DFT results

crystal; symmetry; case; method; remark; formation energy [eV]
Y2CoGa8; P4/mmm; neutral Ga interstitial, 33-atom cell, from the pure elements; GGA-PBE; doubtful; 0.89
Zn₂Cd₂S₃Se; P3m1; neutral Cd self-interstitial (Cdᵢ), 32-atom cell, from the pure elements; vdW-DF-cx; doubtful: it includes the strain energy of another functional's geometry; 2.31
beta-MnO₂; -; neutral Mn vacancy defect (VMn), 24-atom cell, O-rich; GGA-PBE; doubtful: it includes the strain energy of another functional's geometry; 2.28
kochkarite (PbBi4Te7); P-3m1; neutral Pb-on-Bi antisite (site 1 of 2), 36-atom cell, from the pure elements; PBE+D3(BJ); doubtful; 0.28
SnCoCu₂S₄; I4̄2m; neutral Co-on-Cu antisite (CoCu), 32-atom cell, from the pure elements; GGA-PBEsol; -; 0.41
NbHfN₂; Pmma; neutral Nb vacancy defect (VNb), 32-atom cell, from the pure elements; PET-MAD-S 1.6 (machine-learned potential); -; 2.01
macedonite (TiPbO₃); -; neutral O vacancy defect (VO) (next to 2 Ti), under +2% of biaxial strain in the (001) plane, 40-atom cell, from the pure elements; r²SCAN; -; 5.18
W3Ge2Si4; Fmm2; neutral W vacancy (next to 4 Ge and 6 Si), 27-atom cell, from the pure elements; PET-OMAD-S (machine-learned potential); -; 2.68
B3 ZnO; -; neutral O self-interstitial (Oᵢ), 32-atom cell, O-rich; DFT-LDA; doubtful: it includes the strain energy of another functional's geometry; 1.36
ZnMg₃O₄; Pm3̄m; neutral Mg vacancy defect (VMg), 32-atom cell, from the pure elements; GGA-PBEsol; doubtful: it includes the strain energy of another functional's geometry; 7.70
NbTiO₄; Pmma; neutral Ti vacancy defect (VTi), 24-atom cell, from the pure elements; GGA-PBEsol; -; 3.61
GeSi3; P3m1; neutral Si vacancy (site 7 of 9), 48-atom cell, Si-rich; AM05; doubtful: it includes the strain energy of another functional's geometry; 3.01
CrCuSe₂; R3m; neutral Cr vacancy defect (VCr), 28-atom cell, from the pure elements; GGA-PBE; doubtful: it includes the strain energy of another functional's geometry; 1.09
PdCoFe; Imm2; neutral Pd-on-Co antisite (PdCo), 27-atom cell, from the pure elements; r²SCAN; doubtful: it includes the strain energy of another functional's geometry; -0.20
Sn₃TiS₇Te; R3m; neutral Sn vacancy defect (VSn), 24-atom cell, from the pure elements; GGA-PBEsol; doubtful: it includes the strain energy of another functional's geometry; 2.07
Bi2SbTe3; P3m1; neutral Bi vacancy (site 3 of 4), 36-atom cell, from the pure elements; PBE+D3; doubtful: it includes the strain energy of another functional's geometry; 1.51
hcp Ru; P63/mmc; neutral Ru vacancy, 36-atom cell, from the pure elements; GFN1-xTB (tight binding); -; 0.82
Pd₂SrAsP; I4mm; neutral P vacancy defect (VP), 25-atom cell, from the pure elements; PET-MAD-S 1.6 (machine-learned potential); -; 1.58
WN; P6₃mc; neutral W vacancy defect (VW), 36-atom cell, N-rich; GGA-PBE; -; 1.64
Ga8PAs6Sb; Pmm2; neutral P-on-Ga antisite (next to 3 As and 1 P), 32-atom cell, from the pure elements; WC; doubtful: it includes the strain energy of another functional's geometry; 2.34
CuAl5; Cmmm; neutral Cu vacancy, 36-atom cell, Al-rich; rev-vdW-DF2; doubtful: it includes the strain energy of another functional's geometry; 0.56
InZnScO₄; R3m; neutral Sc-on-In antisite (ScIn), 28-atom cell, from the pure elements; MACE-MPA-0 (machine-learned potential); -; -4.53
GaScN₂; P3m1; neutral N vacancy defect (VN) (next to 3 Ga and 1 Sc), 36-atom cell, from the pure elements; GGA-PBEsol; -; 3.25
PtNa₂O₂; Immm; neutral Na vacancy defect (VNa), under -1.2% of biaxial strain in the (001) plane, 35-atom cell, from the pure elements; MACE-MPA-0 (machine-learned potential); -; 1.38
moncheite (PtTe₂); -; neutral Te-on-Pt antisite (TePt), 27-atom cell, Te-rich; PBE+D3(BJ); doubtful: the cell, or its vacuum, may be too small for this result; 0.68
WTaS₃Te; P3m1; neutral W self-interstitial (Wᵢ), 24-atom cell, from the pure elements; rev-vdW-DF2; -; 0.97
W₂VN₃; P6̄m2; neutral N vacancy defect (Va_N) (next to 6 W), 24-atom cell, from the pure elements; GGA-PBEsol; -; 0.68
Sn₃Ge₅; P3m1; neutral Sn-on-Ge antisite (SnGe) (site 3 of 5), 32-atom cell, Sn-rich; GGA-PBE; -; 0.30
Hf₂ZrN₄; Pm; neutral F interstitial (Fᵢ), 28-atom cell, from the pure elements; GGA-PBE; -; -1.92
MgCdSe2; P3m1; neutral Mg vacancy, 36-atom cell, from the pure elements; PET-OMat-S+D3(BJ) (machine-learned potential); -; 4.54
B20 CoSi; -; neutral Si vacancy defect (VSi), 32-atom cell, Si-rich; GGA-PBE; doubtful; 2.53
Al₃InN₃As; P3m1; neutral As vacancy defect (VAs), under +3% of biaxial strain in the (0001) plane (on the ordered crystal's own axes), 32-atom cell, from the pure elements; PET-OMAD-S (machine-learned potential); -; 0.61